{"formula": "dimerized Ge(100)-(2×1) surface saturated with one H atom per dimer atom", "case": "reaction MoF6 → MoF5* + F*, 1.28 nm² supercell", "xc": "HSE06-D3(BJ)//r2SCAN+rVV10", "remark": "not checked against measurements", "reaction energy from the separated reactants to the adsorbed products [eV]": 0.11}
{"formula": "a-Al2O3 (7.2 OH/nm²)", "case": "reaction O-H* + WOCl4 → O-WOCl3* + HCl at a full inhibitor layer of (dimethylamino)trimethylsilane (bound by SiMe3(NMe2) + H* → SiC3H9* + C2H7N; 2.7 per nm²), less one molecule per cell,, lateral cell area 1.11 nm², under 10 Pa of gas", "xc": "transition-state theory on rev-vdW-DF2//r2SCAN+rVV10", "remark": "not checked against measurements; one patch of a glass that a learned potential made; the slab has a lower form; with estimated vibrations", "log10 of the net rate per site in s⁻¹ at 250 °C, for this reaction in the absence of competing ones": 4.1, "log10 of the net rate per site in s⁻¹ at 400 °C, for this reaction in the absence of competing ones": 3.7, "log10 of the net rate per site in s⁻¹ at 550 °C, for this reaction in the absence of competing ones": 3.1}
{"formula": "Si(100)-(2×1) surface with one OH and one H per dimer and all OH groups aligned on one side of the row", "case": "tricarbonyl(trimethylenemethane)ruthenium adsorbed on a full inhibitor layer of (dimethylamino)trimethylsilane (bound by SiMe3(NMe2) + H* → SiC3H9* + C2H7N; 3.4 per nm²), 1.18 nm² supercell", "xc": "transition-state theory on optB88-vdW//r2SCAN+rVV10", "remark": "not checked against measurements; with estimated vibrations", "log10[k_des,mol (s⁻¹)] at 150 °C": 12.4}
{"formula": "TiN(100) (clean surface)", "case": "tricarbonyl(trimethylenemethane)ruthenium adsorbed on a full inhibitor layer of benzoic acid (bound by PhCOOH → C7H5O2* + ½ H2; 5.6 per nm²), less one molecule per cell,, 1.78 nm² supercell", "xc": "rev-vdW-DF2//r2SCAN+rVV10", "remark": "not checked against measurements", "ΔE_ads for the molecularly adsorbed state (negative = stable) [eV]": -0.33}
{"formula": "hydroxylated monoclinic ZrO2(-111), with 4.5 bridging OH per nm², carrying the product of O-H* + Mo(NtBu)2(NMe2)2 → O-Mo(NtBu)2(NMe2)* + HNMe2", "case": "reaction Mo(NtBu)2(NMe2)* + H2 → MoH(NtBu)(NHtBu)(NMe2)*, 1.33 nm² supercell", "xc": "ωB97M-V//r2SCAN+rVV10", "remark": "not checked against measurements", "E_TS − E_IS, with the adsorbed state as initial state (IS) [eV]": 1.90, "transition-state level, with the zero of energy at the separated reactants [eV]": 1.79, "reaction energy from the separated reactants to the adsorbed products [eV]": 0.11}
{"formula": "amorphous HfO2 with 6.7 OH per nm²", "case": "H2O adsorbed on a full inhibitor layer of 2,2,6,6-tetramethyl-3,5-heptanedione (enol) (bound by Hthd + OH* → C11H19O2* + H2O; 1.7 per nm²), 1.19 nm² cell", "xc": "transition-state theory on r2SCAN+rVV10", "remark": "this method missed its lab check on layers' densities and losses; one patch of a glass that a learned potential made", "Arrhenius activation energy for molecular desorption (250 °C) [eV]": 1.05, "log10 of the attempt frequency for molecular desorption in s⁻¹ at 250 °C": 16.9, "log10[k_des,mol (s⁻¹)] at 150 °C": 4.3, "log10[k_des,mol (s⁻¹)] at 250 °C": 6.7, "log10[k_des,mol (s⁻¹)] at 350 °C": 8.3, "log10[k_des,mol (s⁻¹)] at 450 °C": 9.5}
{"formula": "OH-terminated a-WO3 (4.1 OH/nm²) as a model for tungsten native oxide", "case": "reaction [C4H9O3P]H* + Hf(NMe2)4 → [C4H9O3P]Hf(NMe2)3* + HNMe2 (Hf(NMe2)4 = tetrakis(dimethylamido)hafnium) at a full inhibitor layer of butylphosphonic acid (bound by BuPO3H2 + OH* → PC4H10O3* + H2O; 1.4 per nm²), 1.46 nm² supercell", "xc": "r2SCAN+rVV10", "remark": "not checked against measurements; from a constrained structure, not a true saddle; may be too low, as electrons probably enter the slab's coarsely sampled conduction band; one patch of a glass that a learned potential made; the true top may be higher", "transition-state level, with the zero of energy at the separated reactants [eV]": -1.50}
{"formula": "wurtzite-structure (B4) CoO(0001) with 5.7 bridging OH per nm², standing in for the native oxide of cobalt", "case": "reaction Mo(C6H6)2 → C12H11Mo* + H* (by C-H scission), lateral cell area 1.40 nm², under 10 Pa of gas", "xc": "transition-state theory on r2SCAN+rVV10", "remark": "this method missed its lab check on sticking probabilities; a lower path may exist; a structure isn't fully relaxed; the product can fall back, so it assumes a further step that takes 1 s; with estimated vibrations", "log10 of the net rate per site in s⁻¹ at 150 °C, for this reaction in the absence of competing ones": -21.7, "log10 of the net rate per site in s⁻¹ at 250 °C, for this reaction in the absence of competing ones": -20.0, "log10 of the net rate per site in s⁻¹ at 350 °C, for this reaction in the absence of competing ones": -18.8, "log10 of the net rate per site in s⁻¹ at 450 °C, for this reaction in the absence of competing ones": -18.0}
{"formula": "hydroxylated SiO2(101) in the α-cristobalite phase with 4.9 single (Q³) silanol sites per nm²", "case": "reaction Ru(PhEt)(Et-chd) → Ru(PhEt)* + Et-chd (with further changes of bonds; Ru(PhEt)(Et-chd) = (1-ethyl-1,4-cyclohexadiene)(ethylbenzene)ruthenium), 1.63 nm² supercell", "xc": "rev-vdW-DF2//r2SCAN+rVV10", "remark": "not checked against measurements; other bonds change too", "reaction energy from the separated reactants to the adsorbed products [eV]": 0.58, "overall reaction energy, separated reactants to separated products [eV]": 0.81, "desorption energy of the gaseous by-product [eV]": 0.23}
{"formula": "clean Ru(0001) surface", "case": "reaction HfCp(NMe2)3 → C11H22HfN3* + H* (by C-H scission; HfCp(NMe2)3 = (cyclopentadienyl)tris(dimethylamido)hafnium) at a full inhibitor layer of benzenethiol (bound by PhSH → C6H5S* + ½ H2; 1.9 per nm²), less one molecule per cell,, 1.57 nm² supercell", "xc": "optB88-vdW//r2SCAN+rVV10", "remark": "not checked against measurements; the inhibitors move aside, over an unknown barrier", "reaction energy from the separated reactants to the adsorbed products [eV]": -1.74}
{"formula": "amorphous MoO3 with 4.1 OH per nm² (a model of molybdenum's native oxide), carrying the product of Ru(chd)(CO)3 → Ru(chd)(CO)2* + CO", "case": "reaction Ru(chd)(CO)2* + H2 → RuH(CO)2(chd·H)*, 1.46 nm² supercell", "xc": "r2SCAN+rVV10", "remark": "its electronic state is in doubt; one patch of a glass that a learned potential made; the precursor's own reaction is doubtful", "lower bound for the imaginary normal-mode frequency of the first-order saddle point [1/cm]": 910}
{"formula": "4H-SiC(0001) with 1 ML of OH (one atop each surface Si)", "case": "reaction Ru(dmbd)(CO)3 → Ru(dmbd)(CO)2* + CO (Ru(dmbd)(CO)3 = tricarbonyl(2,3-dimethylbutadiene)ruthenium), 0.98 nm² supercell", "xc": "ωB97M-V//r2SCAN+rVV10", "remark": "not checked against measurements; on the hexagonally stacked one of this polytype's two terraces", "overall reaction energy, separated reactants to separated products [eV]": 0.73}
{"formula": "clean Cu(111) surface", "case": "reaction Ru(tmm)(CO)3 → Ru(tmm)(CO)2* + CO* (Ru(tmm)(CO)3 = tricarbonyl(trimethylenemethane)ruthenium) at a full inhibitor layer of octylphosphonic acid (bound by OctPO3H2 → PC8H18O3* + ½ H2; 5.4 per nm²), less one molecule per cell,, lateral cell area 1.48 nm², under 10 Pa of gas", "xc": "transition-state theory on r2SCAN+rVV10", "remark": "not checked against measurements; a structure isn't fully relaxed; a surface atom is drawn up, over an unknown barrier; from a constrained structure, not a true saddle; the inhibitors move aside, over an unknown barrier; the reference layer relaxed to a lower form; with estimated vibrations", "log10 A (s⁻¹), reaction from the adsorbed state, 250 °C": 12.6, "log10(k/s⁻¹) from the adsorbed state at 250 °C": -24.9}
{"formula": "TiC(100) (clean surface)", "case": "tetrakis(ethylmethylamido)hafnium adsorbed, 1.21 nm² supercell", "xc": "RPBE//r2SCAN+rVV10", "remark": "not checked against measurements; crowded by its periodic images", "ΔE_ads for the molecularly adsorbed state (negative = stable) [eV]": 1.43}
{"formula": "bare Ru(0001) versus 4H-SiC(0001), with one H on each top Si atom", "case": "initial uptake of tricarbonyl(2,3-dimethylbutadiene)ruthenium with no inhibitor, precursor at 10 Pa", "xc": "transition-state theory on r2SCAN+rVV10 (no better than guessing on published processes)", "remark": "this method missed its lab check on sticking probabilities; first steps on ideal surfaces, not a film's selectivity; this approach missed its lab check on selectivity; uptake on Ru(0001) may be too high", "common logarithm of the uptake-rate ratio Ru(0001)/H-terminated SiC at 150 °C": 20.7, "common logarithm of the uptake-rate ratio Ru(0001)/H-terminated SiC at 250 °C": 17.5, "common logarithm of the uptake-rate ratio Ru(0001)/H-terminated SiC at 350 °C": 15.3}
{"formula": "W(110)-(2×1)-O (0.5 ML, threefold hollow sites)", "case": "reaction MoO2Cl2 → MoO2Cl* + Cl* at a full inhibitor layer of aniline (bound by aniline → C6H6N* + ½ H2; 3.5 per nm²), less one molecule per cell,, lateral cell area 1.70 nm², under 10 Pa of gas", "xc": "transition-state theory on r2SCAN+rVV10", "remark": "not checked against measurements; an unconfirmed saddle; with estimated vibrations", "log10 A (s⁻¹), reaction from the adsorbed state, 400 °C": 13.2, "log10(k/s⁻¹) from the adsorbed state at 400 °C": 8.6}
{"formula": "disordered RuO2 on Ru(0001) with an OH density of 3.8 nm⁻² (ruthenium native-oxide model)", "case": "reaction C3H9OSi* + H2O → C3H10OSi + OH* at a full inhibitor layer of (dimethylamino)trimethylsilane (bound by SiMe3(NMe2) + H* → SiC3H9* + C2H7N; 2.5 per nm²), 1.57 nm² supercell", "xc": "r2SCAN+rVV10", "remark": "one patch of a glass that a learned potential made", "d_TS(H–O) of the bond formed in the reaction [angstrom]": 1.12, "d_TS(O–H) of the bond cleaved in the reaction [angstrom]": 1.36, "O-Ru interatomic distance at the TS geometry (shorter of two bonds broken in the reaction) [angstrom]": 2.15, "oxygen–ruthenium distance in the transition state for the longer of the two such bonds broken in the reaction [angstrom]": 2.89, "lower bound for the imaginary normal-mode frequency of the first-order saddle point [1/cm]": 449, "ΔZPE‡ relative to the separated reactants [eV]": 0.03}
{"formula": "Si0.5Ge0.5(100) carrying OH on the Si and H on the Ge of each dimer, alternately on either side of the row", "case": "reaction O-H* + MoF6 → O-MoF5* + HF, 1.22 nm² supercell", "xc": "optB88-vdW//r2SCAN+rVV10", "remark": "r2SCAN+rVV10 missed its lab check on barriers; an electron probably moves on adsorption; one random arrangement of the alloy", "E_TS − E_IS, with the adsorbed state as initial state (IS) [eV]": 0.63}
{"formula": "Mo(110), with half a layer of O in threefold hollows (2×1)", "case": "MoO2Cl2 adsorbed on a full inhibitor layer of (dimethylamino)trimethylsilane (bound by SiMe3(NMe2) → SiC3H9* + C2H6N*; 1.1 per nm²), 1.82 nm² cell", "xc": "r2SCAN+rVV10", "remark": "the inhibitors move aside, over an unknown barrier", "d(O_ads–Mo_surf), shortest [angstrom]": 2.05, "shortest Mo(molecule)–Mo(surface) distance [angstrom]": 2.60, "precursor Mo height above the top non-hydrogen atom of the undisturbed layer [angstrom]": -1.4, "Q_Bader(adsorbate) [e]": -1.10}
{"formula": "Cu2O(100) with bridging OH at an areal density of 5.6/nm², standing in for copper's native oxide", "case": "reaction O-[C4H12NSi]* + HfCl4 → O-HfCl3* + [C4H12NSi]Cl at a full inhibitor layer of bis(dimethylamino)dimethylsilane (bound by SiMe2(NMe2)2 + H* → SiC4H12N* + C2H7N; 1.4 per nm²), less one molecule per cell,, 1.43 nm² supercell", "xc": "r2SCAN+rVV10", "d(Si–Cl) of the reacting pair at the TS [angstrom]": 2.63, "d(Hf–O) of the reacting pair at the TS [angstrom]": 2.11, "d(Si–O) of the reacting pair at the TS [angstrom]": 2.05, "d(Hf–Cl) of the reacting pair at the TS [angstrom]": 2.41}
{"formula": "distorted bare cubic TaN(100) surface", "case": "reaction Hf(NMe2)4 → C8H23HfN4* + H* (by C-H scission, on the surface's metal atoms; Hf(NMe2)4 = tetrakis(dimethylamido)hafnium) at a full inhibitor layer of ethanol (bound by EtOH → C2H5O* + ½ H2; 7.8 per nm²), less one molecule per cell,, lateral cell area 1.54 nm², under 10 Pa of gas", "xc": "transition-state theory on rev-vdW-DF2//r2SCAN+rVV10", "remark": "not checked against measurements; a product has no bond to the surface, and might desorb; its electronic state is in doubt; the ideal slab's distortion is peculiar to this cell; with estimated vibrations", "log10(k_−1/s⁻¹) for the reverse step at 250 °C": 1.5}
{"formula": "amorphous Si3N4 with 4.3 NH2 and 4.3 NH per 100 Å² of surface", "case": "tetrakis(dimethylamido)hafnium adsorbed on a full inhibitor layer of benzoic acid (bound by PhCOOH + NH2* → C7H5O2* + NH3; 4.3 per nm²), lateral cell area 1.16 nm², under 10 Pa of gas", "xc": "transition-state theory on r2SCAN+rVV10", "remark": "not checked against measurements; one patch of a glass that a learned potential made; the slab has a lower form; with estimated vibrations", "log10 of the equilibrium fractional coverage by the intact molecule at 250 °C, ignoring reactions": -8.8}
{"formula": "bare Ru(0001) versus aminated monoclinic HfO2(001), with 3.8 bridging NH2 and 3.8 bridging OH per nm²", "case": "initial uptake of tricarbonyl(trimethylenemethane)ruthenium with no inhibitor, 10 Pa precursor partial pressure", "xc": "transition-state theory on r2SCAN+rVV10 (no better than guessing on published processes)", "remark": "this method missed its lab check on sticking probabilities; first steps on ideal surfaces, not a film's selectivity; the limits are for a further step that takes 1 s or no time; the slab has a lower form; this approach missed its lab check on selectivity; uptake on Ru(0001) may be too high; uptake on nitrided HfO2 may be too low", "lower limit of log10 of the uptake rate on Ru(0001) over that on nitrided HfO2 (150 °C)": 14.9, "lower limit of log10 of the uptake rate on Ru(0001) over that on nitrided HfO2 (250 °C)": 12.8, "upper limit of log10 of the uptake rate on Ru(0001) over that on nitrided HfO2 (150 °C)": 16.3, "upper limit of log10 of the uptake rate on Ru(0001) over that on nitrided HfO2 (250 °C)": 13.9}
{"formula": "clean Rh(111) surface", "case": "MoO2Cl2 adsorbed, lateral cell area 0.99 nm², under 10 Pa of gas", "xc": "transition-state theory on optB88-vdW//r2SCAN+rVV10", "remark": "not checked against measurements; its electronic state is in doubt; r2SCAN+rVV10's magnetism here may be an artefact", "log10 of the equilibrium fractional coverage by the intact molecule at 250 °C, ignoring reactions": 0.0}
{"formula": "amorphous Ta2O5 with 4.7 OH per nm² after the reaction O-H* + MoO2(acac)2 → O-MoO2(acac)* + Hacac", "case": "H2 adsorbed, 1.27 nm² supercell", "xc": "HSE06-D3(BJ)//r2SCAN+rVV10", "remark": "not checked against measurements; one patch of a glass that a learned potential made; the precursor's own reaction is doubtful; the reference surface relaxed to a lower form; the slab has a lower form", "ΔE_ads for the molecularly adsorbed state (negative = stable) [eV]": -0.14}
{"formula": "bare C54-TiSi2(001)", "case": "reaction Hf(NMe2)4 → C8H23HfN4* + H* (by C-H scission; Hf(NMe2)4 = tetrakis(dimethylamido)hafnium) at a full inhibitor layer of butylphosphonic acid (bound by BuPO3H2 → PC4H10O3* + H*; 3.8 per nm²), less one molecule per cell,, 1.57 nm² cell, gas at 10 Pa", "xc": "transition-state theory on r2SCAN+rVV10", "remark": "not checked against measurements; the slab has a lower form; with estimated vibrations", "log10(k/s⁻¹) from the adsorbed state at 250 °C": 0.5}